DFT results

r²SCAN+rVV10 predicts that Ba3FeTe5 (P-62m) has a largest atomic moment of 3.56 μB, a magnetisation of 0.00 T, a size of the spin polarisation at Fermi level of 0.0 % and a lead of parallel spins over the best other order of -28 meV per magnetic atom.
HSE06 predicts that TlAgP2S6 (P-31c) has a calculated band gap of 1.08 eV.
r²SCAN+U gives K2MgFeF6 (Immm, no. 71) a density of 3.40 g/cm³ and an energy above competing phases of 3 meV/atom.
r²SCAN gives SrY2BeO5 (I4/mcm, no. 140) a formation energy of -3.48 eV per atom.
r²SCAN+rVV10 gives CeCuNSe (P4/nmm, no. 129) a density of 7.32 g/cm³, an energy above competing phases of -7 meV/atom and a cohesive energy of 5.30 eV/atom.
r²SCAN+rVV10 predicts that SrCd2TeO6 (P-1, no. 2) has a calculated band gap of 1.76 eV.
r²SCAN+U predicts that Ca2CoO4 (P21/c, no. 14) has a calculated band gap of 1.77 eV.
r²SCAN gives GdAlGeH (P3m1, no. 156) a size of the swelling with its H of 5.0 %.
PBE gives KAlSiO4 (P31c) a calculated band gap of 4.51 eV.
r²SCAN gives Li2Zn3 (P4132, no. 213) a net magnetic moment of 0.00 μB per atom.
r²SCAN with spin-orbit coupling gives Cu3TaTe4 (P-43m, no. 215) a split-off energy of the valence edge in r2SCAN of 0.255 eV, a spin splitting at the valence edge in r2SCAN of 1 meV, a spin splitting at the conduction edge in r2SCAN of 47 meV, a Rashba coefficient of the conduction edge in r2SCAN of 0.48 eV Å and a share of the conduction edge's spins on one axis in r2SCAN of 50 %.
a fit to the RPA's screening (on r²SCAN's bands) predicts that BaSrPI (R3m) has an inverse range of the screening of 1.15 Å⁻¹.
r²SCAN predicts that Bi7O12 (R-3, no. 148) has a net magnetic moment of 0.00 μB per atom.
r²SCAN+rVV10 gives Y(CO3)(OH)·H2O (Cc, no. 9) a formation energy of -1.97 eV per atom.
r²SCAN gives LuIrBe (P-6m2, no. 187) a net magnetic moment of 0.00 μB per atom.
r²SCAN+rVV10 gives Tl2HgTiSe4 (Fddd, no. 70) a formation energy of -0.68 eV per atom.